{"compound": "bond-breaking step HCOOH* → HCOO* + H* on iodine-precovered molybdenum (110), 5.3 I nm⁻²", "system": "surface cell area 1.12 nm²", "method": "optB88-vdW//rev-vdW-DF2", "remark": "the same calculation in rev-vdW-DF2 missed its lab check on clean surfaces' barriers; the layer rearranges into a higher form than its reference, and a lower one may exist; any barrier to entering the layer is left out", "TS energy vs. gas-phase reactant [eV]": -0.53}
{"compound": "the reaction CH3CH2OH* → CH3CHOH* + H* on Rh(111) precovered with 1.9 acac per nm²", "system": "1.57 nm² cell, acac: acetylacetonate", "method": "rev-vdW-DF2", "remark": "this method missed its lab check on clean surfaces' barriers; any barrier to entering the layer is left out", "TS energy vs. gas-phase reactant [eV]": -0.08}
{"compound": "CH3OH* dissociation to CH3O* and H* on the Ru(10-15) surface at a Cp precoverage of 1.8 nm⁻²", "system": "surface cell area 1.69 nm²", "method": "RPBE//rev-vdW-DF2", "remark": "any barrier to entering the layer is left out", "TS energy vs. gas-phase reactant [eV]": 0.41}
{"compound": "H2O2* → 2 OH* over iridium(111) bearing 1.9 (EtCp) per nm²", "system": "surface cell area 1.61 nm²", "method": "optB88-vdW//rev-vdW-DF2", "remark": "the same calculation in rev-vdW-DF2 missed its lab check on clean surfaces' barriers; any barrier to entering the layer is left out", "TS energy vs. gas-phase reactant [eV]": -0.75}